First-principles data

Within transition-state theory on rev-vdW-DF2//r2SCAN+rVV10, the reaction [C2H3O2]* + HfCp2Me2 → Me* + [C2H3O2]Hf(C5H5)2Me* (HfCp2Me2 = bis(cyclopentadienyl)dimethylhafnium) at a full inhibitor layer of acetic acid (bound by AcOH → C2H3O2* + ½ H2; 6.7 per nm²), less one molecule per cell, on bare Cu(111) surface (1.48 nm² supercell, gas pressure 10 Pa) (remark: not checked against measurements; from a constrained structure, not a true saddle; with estimated vibrations) is found to have a Arrhenius activation energy of the reaction from the adsorbed state (250 °C) of 0.75 eV, a log10 of the rate constant of the reaction from the adsorbed state in s⁻¹ (250 °C) of 4.8, a log10 of the reverse rate constant in s⁻¹ (250 °C) of -1.8 and a log10 of the forward rate per site in s⁻¹, ignoring the reverse reaction (250 °C) of -5.4. The reaction [C6H6N]* + HfCl4 → Cl* + [C6H6N]HfCl3 at a full inhibitor layer of aniline (bound by aniline → C6H6N* + ½ H2; 3.5 per nm²) on 0.50 ML O/W(110) in the (2×1) phase (3-fold hollow sites) (1.70 nm² supercell, gas pressure 10 Pa) was studied in transition-state theory on r2SCAN+rVV10 (remark: not checked against measurements; from a constrained structure, not a true saddle; the top may be a constrained point on the way into the layer; with estimated vibrations), where its Arrhenius activation energy of the reaction from the adsorbed state (250 °C) equals 1.46 eV, its log10 of the prefactor of the reaction from the adsorbed state in s⁻¹ (250 °C) equals 12.7, its log10 of the rate constant of the reaction from the adsorbed state in s⁻¹ (250 °C) equals -1.4 and its log10 of the reaction probability per collision (250 °C) equals -14.6. The reaction [CH3O3S]* + MoO2Cl2 → Cl* + [CH3O3S]MoO2Cl* at a full inhibitor layer of methanesulfonic acid (bound by MeSO3H → CH3SO3* + ½ H2; 5.6 per nm²) on TiN (100), bare (1.78 nm² supercell, gas pressure 10 Pa) was studied in transition-state theory on rev-vdW-DF2//r2SCAN+rVV10 (remark: not checked against measurements; from a constrained structure, not a true saddle; its electronic state is in doubt; with estimated vibrations), where its Arrhenius activation energy of the reaction from the adsorbed state (400 °C) equals 4.62 eV and its log10 of the rate constant of the reaction from the adsorbed state in s⁻¹ (400 °C) equals -24.0. Within transition-state theory on rev-vdW-DF2//r2SCAN+rVV10, the reaction O-H* + Co(iPr-amd)2 → O-Co(iPr-amd)* + HiPr-amd (Co(iPr-amd)2 = bis(N,N'-diisopropylacetamidinato)cobalt) at a full inhibitor layer of (dimethylamino)trimethylsilane (bound by SiMe3(NMe2) + H* → SiC3H9* + C2H7N; 2.8 per nm²), less one molecule per cell, on a-SiO2 with a surface OH coverage of 4.1 per nm² (1.45 nm² supercell, gas pressure 10 Pa) (remark: not checked against measurements; one patch of a glass that a learned potential made; the slab has a lower form; with estimated vibrations) is found to have a Arrhenius activation energy of the reaction from the adsorbed state (250 °C) of 0.53 eV, a log10 of the rate constant of the reaction from the adsorbed state in s⁻¹ (250 °C) of 5.8, a log10 of the reverse rate constant in s⁻¹ (250 °C) of 7.1, a Arrhenius activation energy of desorption of the gaseous product (250 °C) of 0.88 eV, a log10 of the rate constant of desorption of the gaseous product in s⁻¹ (250 °C) of 10.7 and a log10 of the reaction probability per collision (250 °C) of -8.0. Within transition-state theory on HSE06-D3(BJ)//r2SCAN+rVV10, the reaction O-H* + HfI4 → O-HfI3* + HI at a full inhibitor layer of (dimethylamino)trimethylsilane (bound by SiMe3(NMe2) + H* → SiC3H9* + C2H7N; 2.5 per nm²), less one molecule per cell, on a-HfO2 with a surface OH coverage of 6.7 per nm² (1.19 nm² supercell, gas pressure 10 Pa) (remark: not checked against measurements; a higher saddle may lie on the way; a lower path may exist; from a constrained structure, not a true saddle; one patch of a glass that a learned potential made; the rate leaves out the wait in a deeper state, so may be far too fast; the top may be a constrained point on the way into the layer; with estimated vibrations) is found to have a Arrhenius activation energy of the reaction from the adsorbed state (250 °C) of 1.05 eV and a log10 of the rate constant of the reaction from the adsorbed state in s⁻¹ (250 °C) of 2.7. The reaction [C4H9S]* + TiBr4 → Br* + [C4H9S]TiBr3 at a full inhibitor layer of butanethiol (bound by BuSH → C4H9S* + ½ H2; 5.7 per nm²) on bare Ru(0001) surface (1.57 nm² supercell, gas pressure 10 Pa) was studied in transition-state theory on r2SCAN+rVV10 (remark: not checked against measurements; from a constrained structure, not a true saddle; the top may be a constrained point on the way into the layer; with estimated vibrations), where its Arrhenius activation energy of the reaction from the adsorbed state (400 °C) equals 2.74 eV, its log10 of the prefactor of the reaction from the adsorbed state in s⁻¹ (400 °C) equals 12.8, its log10 of the rate constant of the reaction from the adsorbed state in s⁻¹ (400 °C) equals -7.7 and its log10 of the reaction probability per collision (400 °C) equals -19.8. Within transition-state theory on r2SCAN+rVV10, the reaction MoOCl4 → MoOCl3* + Cl* on a-InGaZnO4 with a surface OH coverage of 6.9 per nm² (1.16 nm² supercell, gas pressure 10 Pa) (remark: this method missed its lab check on sticking probabilities; a higher saddle may lie on the way; includes a rearrangement of the surface; one patch of a glass that a learned potential made; other bonds change too; the adsorbed molecule has a nearly broken bond; the slab has a lower form) is found to have a Arrhenius activation energy of the reaction from the adsorbed state (250 °C) of 0.46 eV, a log10 of the prefactor of the reaction from the adsorbed state in s⁻¹ (250 °C) of 11.8, a log10 of the rate constant of the reaction from the adsorbed state in s⁻¹ (250 °C) of 7.4 and a log10 of the forward rate per site in s⁻¹, ignoring the reverse reaction (250 °C) of 4.2. Within transition-state theory on ωB97M-V//r2SCAN+rVV10, the reaction N-H* + Hf(NMe2)4 → N-Hf(NMe2)3* + HNMe2 (Hf(NMe2)4 = tetrakis(dimethylamido)hafnium) at a full inhibitor layer of (3-aminopropyl)triethoxysilane (bound by APTES → SiC9H22NO3* + H*; 1.7 per nm²), less one molecule per cell, on amorphous Si3N4 with surface densities of 4.3 NH2 and 4.3 NH per nm² (1.16 nm² supercell, gas pressure 10 Pa) (remark: not checked against measurements; its edge-sharing tetrahedra may be unusually reactive; one patch of a glass that a learned potential made; the slab has a lower form; with estimated vibrations) is found to have a Arrhenius activation energy of the reaction from the adsorbed state (250 °C) of 0.43 eV, a log10 of the rate constant of the reaction from the adsorbed state in s⁻¹ (250 °C) of 8.9, a log10 of the reverse rate constant in s⁻¹ (250 °C) of 9.9 and a log10 of the reaction probability per collision (250 °C) of -4.1. The reaction O-H* + Ru(acac)3 → O-Ru(acac)2* + Hacac (Ru(acac)3 = tris(acetylacetonato)ruthenium) on disordered RuO2 layer on Ru(0001), with 3.8 OH per nm² (a model of ruthenium's native oxide) (1.57 nm² cell, gas at 10 Pa) was studied in transition-state theory on r2SCAN+rVV10 (remark: this method missed its lab check on sticking probabilities; one patch of a glass that a learned potential made), where its Arrhenius activation energy of the reaction from the adsorbed state (250 °C) equals 1.27 eV, its log10 of the prefactor of the reaction from the adsorbed state in s⁻¹ (250 °C) equals 13.0, its log10 of the rate constant of the reaction from the adsorbed state in s⁻¹ (250 °C) equals 0.8, its log10 of the reverse rate constant in s⁻¹ (250 °C) equals 3.4 and its log10 of the reaction probability per collision (250 °C) equals -3.7. Within transition-state theory on rev-vdW-DF2//r2SCAN+rVV10, the reaction Ru(dmbd)(CO)3 → RuC9H10O3* (in which its C bonds to the surface's O; Ru(dmbd)(CO)3 = tricarbonyl(2,3-dimethylbutadiene)ruthenium) on clean a-Al2O3 surface (1.11 nm² supercell, gas pressure 10 Pa) (remark: this method missed its lab check on sticking probabilities; one patch of a glass that a learned potential made) is found to have a Arrhenius activation energy of the reaction from the adsorbed state (250 °C) of 0.47 eV, a log10 of the rate constant of the reaction from the adsorbed state in s⁻¹ (250 °C) of 8.5, a log10 of the reverse rate constant in s⁻¹ (250 °C) of 8.8 and a log10 of the forward rate per site in s⁻¹, ignoring the reverse reaction (250 °C) of 2.4. The reaction Mo(NMe2)3* + H2 → MoH(NMe2)2* + HNMe2 on wurtzite CoO(0001) with 5.7 bridging OH per nm² (a model of cobalt's native oxide), carrying the product of O-H* + Mo(NMe2)4 → O-Mo(NMe2)3* + HNMe2 (1.40 nm² supercell, gas pressure 10 Pa) was studied in transition-state theory on HSE06-D3(BJ)//r2SCAN+rVV10 (remark: not checked against measurements; a higher saddle may lie on the way; the precursor's own reaction is doubtful; the reference surface relaxed to a lower form), where its Arrhenius activation energy of the reaction from the adsorbed state (250 °C) equals 0.70 eV, its log10 of the rate constant of the reaction from the adsorbed state in s⁻¹ (250 °C) equals 4.5 and its log10 of the reaction probability per collision (250 °C) equals -8.5. Within transition-state theory on rev-vdW-DF2//r2SCAN+rVV10, the reaction [C4H9S]* + Ru(tmm)(CO)3 → [C4H9S]Ru(tmm)(CO)2* + CO (Ru(tmm)(CO)3 = tricarbonyl(trimethylenemethane)ruthenium) at a full inhibitor layer of butanethiol (bound by BuSH + OH* → C4H9S* + H2O; 5.8 per nm²), less one molecule per cell, on hexagonal La2O3(0001) surface with a hydroxyl density of 10.0 OH/nm² (1.20 nm² supercell, gas pressure 10 Pa) (remark: not checked against measurements; a higher saddle may lie on the way; a spectator ligand has slipped on or left its metal; an unconfirmed saddle; other bonds change too; the slab has a lower form; the surface has many forms, and lower ones may exist; with estimated vibrations) is found to have a Arrhenius activation energy of the reaction from the adsorbed state (250 °C) of 3.47 eV, a log10 of the rate constant of the reaction from the adsorbed state in s⁻¹ (250 °C) of -21.1, a log10 of the reverse rate constant in s⁻¹ (250 °C) of 4.6 and a log10 of the reaction probability per collision (250 °C) of -34.2. The reaction [C6H5N]H* + InCp → [C6H5N]In* + CpH (InCp = (cyclopentadienyl)indium) at a full inhibitor layer of aniline (bound by aniline → C6H6N* + ½ H2; 2.6 per nm²) on bare Mo(110) surface (1.54 nm² supercell, gas pressure 10 Pa) was studied in transition-state theory on rev-vdW-DF2//r2SCAN+rVV10 (remark: not checked against measurements; an unconfirmed saddle; with estimated vibrations), where its Arrhenius activation energy of the reaction from the adsorbed state (250 °C) equals 1.49 eV, its log10 of the rate constant of the reaction from the adsorbed state in s⁻¹ (250 °C) equals -2.3, its log10 of the reverse rate constant in s⁻¹ (250 °C) equals 5.6 and its log10 of the reaction probability per collision (250 °C) equals -14.7. The reaction [C2H5O]* + MoCl5 → Cl* + [C2H5O]MoCl4 at a full inhibitor layer of ethanol (bound by EtOH + OH* → C2H5O* + H2O; 4.5 per nm²) on hydroxylated m-ZrO2(-111) with 4.5 × 10¹⁴ bridging OH/cm² (1.33 nm² supercell, gas pressure 10 Pa) was studied in transition-state theory on optB88-vdW//r2SCAN+rVV10 (remark: not checked against measurements; from a constrained structure, not a true saddle; the top may be a constrained point on the way into the layer; with estimated vibrations), where its Arrhenius activation energy of the reaction from the adsorbed state (400 °C) equals 0.22 eV, its log10 of the rate constant of the reaction from the adsorbed state in s⁻¹ (400 °C) equals 10.4 and its log10 of the reaction probability per collision (400 °C) equals -1.5. The reaction CoCp(CO)2 → Co(C5H5)(CO)* + CO* (CoCp(CO)2 = dicarbonyl(cyclopentadienyl)cobalt) at a full inhibitor layer of (dimethylamino)trimethylsilane (bound by SiMe3(NMe2) → SiC5H14N* + ½ H2; 2.0 per nm²), less one molecule per cell, on bare Co(0001) surface (1.47 nm² supercell, gas pressure 10 Pa) was studied in transition-state theory on optB88-vdW//r2SCAN+rVV10 (remark: not checked against measurements; with estimated vibrations), where its Arrhenius activation energy of the reaction from the adsorbed state (250 °C) equals 0.19 eV, its log10 of the rate constant of the reaction from the adsorbed state in s⁻¹ (250 °C) equals 11.3, its log10 of the reverse rate constant in s⁻¹ (250 °C) equals 8.6 and its log10 of the forward rate per site in s⁻¹, ignoring the reverse reaction (250 °C) equals 4.2.